First-principles data

According to MACE-MPA-0 (machine-learned potential), LaPdAs [I41md] has a formation enthalpy of -1.23 eV per atom.

At the HSE06 level, La2PtAuGa4Al8 [I4/mmm] shows a formation enthalpy of -0.68 eV per atom.

According to LAK, TaNbCo<sub>2</sub>Ag<sub>4</sub> [P-4m2] (remark: doubtful: it includes the strain energy of another functional's geometry) has a formation enthalpy of 0.69 eV per atom.

According to SCAN, In<sub>3</sub>AlGa<sub>2</sub>P<sub>3</sub>Sb<sub>3</sub> [P31c] (remark: doubtful: it includes the strain energy of another functional's geometry) has a formation enthalpy of -0.25 eV per atom.

At the GGA-PBEsol level, CoNi<sub>6</sub>Sb [P4/mmm] shows a formation enthalpy of -0.06 eV per atom.

At the r²SCAN+D3(BJ) level, ZrTiSe<sub>4</sub> [C2] shows a formation enthalpy of -1.42 eV per atom.

At the GGA-PBEsol level, RuCu<sub>3</sub>Ga<sub>5</sub> [I-4m2] shows a formation enthalpy of 0.03 eV per atom.

According to MACE-MPA-0 (machine-learned potential), CoPt<sub>2</sub>Al<sub>5</sub> [I4/mmm] has a formation enthalpy of -0.55 eV per atom.

According to r²SCAN, Rb<sub>3</sub>SbTe<sub>4</sub> [I-43m] has a formation enthalpy of -0.83 eV per atom.

At the GGA-PBEsol level, Mo<sub>2</sub>IrCo<sub>5</sub> [Amm2] shows a formation enthalpy of -0.14 eV per atom.

At the r²SCAN+D3(BJ) level, InGa2TeSe2 [P3m1] shows a formation enthalpy of -0.56 eV per atom.

At the GGA-PBEsol level, TiReFe<sub>4</sub> [F-43m] shows a formation enthalpy of -0.15 eV per atom.

At the GGA-PBEsol level, Sb2Ga2NAs3 [P3m1] shows a formation enthalpy of 0.22 eV per atom.

According to SG4, Ca<sub>3</sub>SnF<sub>2</sub> [Cmcm] (remark: doubtful: it includes the strain energy of another functional's geometry) has a formation enthalpy of -2.24 eV per atom.

At the PET-OMat-S (machine-learned potential) level, Ca<sub>4</sub>NiAu<sub>3</sub> [Pmm2] shows a formation enthalpy of -0.64 eV per atom.

According to GGA-PBEsol, Mn<sub>2</sub>Fe<sub>4</sub>CoNi<sub>5</sub> [Pmm2] has a formation enthalpy of 0.00 eV per atom.

According to GGA-PBEsol, SnGaBO<sub>4</sub> [Pnma] has a formation enthalpy of -2.01 eV per atom.

At the r²SCAN level, K<sub>2</sub>GeClBr<sub>5</sub> [I4mm] shows a formation enthalpy of -1.38 eV per atom.

According to SG4, Ba<sub>2</sub>TeSe<sub>2</sub> [I4/mmm] has a formation enthalpy of -1.59 eV per atom.

According to r²SCAN+rVV10, AuCd<sub>2</sub>SnBi [P3m1] has a formation enthalpy of 0.04 eV per atom.

At the rMS-RPBEl level, TmCd<sub>3</sub> [Pm-3m] shows a formation enthalpy of -0.24 eV per atom.

According to N12, SnAg<sub>3</sub>Au<sub>3</sub>In<sub>5</sub> [P3m1] has a formation enthalpy of -0.03 eV per atom.

According to PET-OMat-S (machine-learned potential), La<sub>5</sub>P<sub>4</sub>Sb [Immm] has a formation enthalpy of -1.49 eV per atom.

According to r²SCAN, Li2CdSiS2Se2 [Pm] has a formation enthalpy of -1.05 eV per atom.